Simulation summary

## SnZn3Se4 [I4/mmm]
r2SCAN meta-GGA results
enthalpy of formation: -0.5 eV/atom

## CaMgMnGa$_{2}$ [No. 123]
DFT (PBEsol) results
net magnetic moment μ: 0.1 μB per atom

## PdSn$_{3}$ [No. 64], ε$_{biax}$ = +3% in the (100) plane
PET-OMat-S (machine-learned potential) results
strain energy E$_{s}$: 13.75 meV atom⁻¹
average in-plane stress (tensile positive): 2.749 GPa

## Zr$_{5}$Sb$_{4}$ [No. 193], ε$_{biax}$ = -3% in the (11-20) plane
r2SCAN meta-GGA results
a: 8.685 Å
lattice parameter c: 5.779 Å
crystallographic density D$_{x}$: 8.065 g/cm3
average nearest-neighbor distance ⟨d$_{NN}$⟩: 2.883 Å
minimum distance from Zr to its nearest neighbors: 2.834 Å
d$_{max}$ from Zr to its first coordination shell: 3.168 Å

## C$_{13}$H$_{10}$N$_{4}$O$_{5}$ [No. 5]
HSE06+D3(BJ) results
remark: doubtful
electron effective mass m*: 3.26 m₀

## RbBrCl$_{2}$ [No. 166], +2% (0001) biaxial strain, out-of-plane dimension fixed
r2SCAN meta-GGA results
strain energy E$_{s}$: 1.822 meV atom⁻¹
average in-plane stress (tensile positive): 0.591 GPa

## Cs3RbO2 [P-4m2]
r2SCAN+rVV10 results
enthalpy of formation: -1.1 eV/atom

## HfRuGe [No. 187], in the NbRuGe lattice
r2SCAN meta-GGA results
average nearest-neighbor distance ⟨d$_{NN}$⟩: 2.599 Å
⟨d$_{NN}$⟩ (Hf site, 14-fold coordination): 2.872 Å

## Ge2MnTe4 [R-3m], +0.5% biaxial strain in the (0001) plane
PBEsol+DMFT results
maximum PM-phase persistent d-shell moment: 3.626 Bohr magnetons
largest unscreened (instantaneous) d-shell local moment: 3.773 Bohr magnetons

## dysprosia (Dy$_{2}$O$_{3}$) [No. 164]
HSE06 hybrid DFT results
remark: doubtful
calculated band gap: 5.1 eV
experiment: Dy2O3 (Ia-3): band gap 5.0 eV

## PrMo$_{2}$Si$_{2}$C [No. 123], ε$_{biax}$ = -0.75% in the (001) plane
DFT (PBEsol) results
electronic DOS in a window of about ±0.2 eV centered on the Fermi energy: 0.507 states/eV per atom
strain energy E$_{s}$: 2.578 meV atom⁻¹
average in-plane stress (tensile positive): -3.472 GPa

## CoCuAl [I4mm], +1.5% uniaxial strain along [100]
r2SCAN meta-GGA results
lattice parameter c: 8.531 Å
crystallographic density D$_{x}$: 7.131 g/cm3
average nearest-neighbor distance ⟨d$_{NN}$⟩: 2.436 Å
minimum distance from Cu to its nearest neighbors: 2.487 Å
d$_{max}$ from Cu to its first coordination shell: 2.882 Å

## U4ReOsAl6 [P-3m1], +3% uniaxial strain along [0001]
MS-B86bl results
net magnetic moment μ: 0.7 μB per atom

## InGaAlSb3 [Cm], +3% uniaxial strain along [001]
TPSSh results
calculated min. direct gap: 0.775 eV

## ordered Ge$_{0.4}$Si$_{0.6}$ [No. 74], ε$_{biax}$ = -1% in the (010) plane
GFN1-xTB (tight binding) results
calculated band gap: 0.0 eV

## HfMoS$_{2}$Te$_{2}$ [No. 187]
vdW-DF-cx results
average volume per atom: 22 Å³ per atom